At the r2SCAN level, La3Rh2Si3 [Cmcm, no. 63] shows an interband ε2 (3 eV) of 14 and an interband ε2 (5 eV) of 7.5.

At the r2SCAN+rVV10 level, Ba7Fe6S14 [C2/c, no. 15] shows a gap slope with pressure of -9.6 meV/GPa, a calculated gap slope with log volume of 0.42 eV, a calculated least direct gap slope with log volume of 0.37 eV, a log moment slope with log volume of 0.11 and a hydrostatic bulk modulus of 43.9 GPa.

At the r2SCAN level, Y2Zr2GaSb [I4mm, no. 107] shows a density of 6.13 g/cm³.

According to r2SCAN, Sc2HfZr3N6 [C2/m] has an interband ε2 (0.5 eV) of 25, an interband ε2 (0.75 eV) of 29, an interband ε2 (1 eV) of 12, an interband ε2 (1.25 eV) of 4.9, an interband ε2 (1.5 eV) of 2.5 and an interband ε2 (2 eV) of 0.96.

At the r2SCAN level, Ta3W [Cm, no. 8] shows a states at the Fermi level per eV per atom of its element (Ta 5d) of 0.90 and a states at the Fermi level per eV per atom of its element (W 5d) of 0.68.

At the r2SCAN+rVV10 level, OsO4 [I-42m, no. 121] shows a bulk modulus of 16 GPa.

According to r2SCAN+U+rVV10, K2WCl6 [C2/m, no. 12] has an energy above hull of 0.0 meV/atom and a density of 3.36 g/cm³.

At the r2SCAN level, YMgAlGe2 [P3m1, no. 156] shows a shear modulus of 52.2 GPa, a Young's modulus of 126 GPa, a Poisson ratio of 0.21, a density of 4.36 g/cm³, a hydrostatic bulk modulus of 71.6 GPa and a universal anisotropy index of 0.08.

According to r2SCAN, TiGeO4 [Cmmm, no. 65] has a volume of 9.9 Å³ per atom.

At the r2SCAN level, YbPdCu4 [F-43m] shows an interband ε2 (3 eV) of 11 and an interband ε2 (5 eV) of 6.5.

At the r2SCAN level, Tl2SrPu3O12 [C2/m] shows a mean electron mass of 9.70 electron masses.

According to r2SCAN+rVV10 shifted to the HSE06 gap, Ag2PdBr4 [Cmce, no. 64] has a refractive index at long wavelengths of 2.42, an electronic permittivity of 5.87, a refractive index at 589 nm of 2.88, a birefringence at long wavelengths of 0.055, a birefringence at 589 nm of 0.333 and an onset of direct absorption at 1 per μm of 1.90 eV.

According to r2SCAN, CaPd5Sb2 [Immm] has a unscreened plasma energy of free electrons of 3.77 eV, a least unscreened plasma energy over polarisations of 3.33 eV, a lowest plasmon of 13.07 eV, a plasmonic quality −ε1/ε2 at 633 nm of 0.37, a sunlight absorbed by an opaque piece of 40 % and a daylight through a 10 nm film of 34 %.

According to GW (G₀W₀@r2SCAN), Ge3F8 [P21/c, no. 14] has a calculated least direct gap of 7.83 eV, a quasiparticle weight at valence top of 0.82, a quasiparticle weight at conduction bottom of 0.84, a calculated band gap with spin-orbit coupling of 7.81 eV and a calculated least direct gap with spin-orbit coupling of 7.83 eV.

At the r2SCAN level, Y4Sc3S8 [C2/m, no. 12] shows a reflectance (450 nm) of 7 %, a reflectance (550 nm) of 15 %, a reflectance (633 nm) of 53 % and a reflectance (650 nm) of 59 %.

At the r2SCAN level, BaPd2In [P63/mmc, no. 194] shows a quadrupole coupling size (Pd) of 145 MHz, a highest NQR line (Pd) of 43.4 MHz, a field gradient Vzz (In) of 19.7 ×10²¹ V/m², a field gradient's asymmetry (In) of 0.00, a quadrupole coupling size (In) of 368 MHz and a highest NQR line (In) of 61.3 MHz.

At the r2SCAN level, Li2SrIrF8 [P-1, no. 2] shows a distance to the next valence band of its spin of 0.04 eV.

According to r2SCAN, YRh2Al3 [P6/mmm, no. 191] has an energy of formation of -0.93 eV per atom.

At the r2SCAN level, Zr3Ru4Sb [R-3m, no. 166] shows a magnetisation of 0.071 T and a spin polarisation at Fermi level of 85 %.

According to HSE06, Co3OF5 [P21, no. 4] has a calculated band gap of 2.73 eV.

According to r2SCAN+U, KFeHBP2O9 [P-1, no. 2] has an energy of formation of -2.33 eV per atom.

At the r2SCAN level, Aurivillius-phase BaBi2Ta2O9 [I4/mmm, no. 139] shows an electrons per atom (filled shells, Ta 5d) of 2.4, a band centre from the valence band top (filled shells, Ta 5d) of -3.78 eV, an electrons per atom (filled shells, O 2p) of 5.0 and a band centre from the valence band top (filled shells, O 2p) of -2.49 eV.

At the r2SCAN+rVV10 shifted to the HSE06 gap level, Ba2AuP3 [P21/c, no. 14] shows a refractive index at long wavelengths of 3.57, an electronic permittivity of 12.7, a refractive index at 589 nm of 3.90, a birefringence at long wavelengths of 0.796, a birefringence at 589 nm of 2.362 and an onset of direct absorption at 1 per μm of 1.01 eV.

At the r2SCAN level, Co6CuP4 [P-6m2] shows a states at the Fermi level per eV per atom of its element (Co 3d) of 0.30, a states at the Fermi level per eV per atom of its element (Cu 3d) of 0.060 and a states at the Fermi level per eV per atom of its element (P 3p) of 0.091.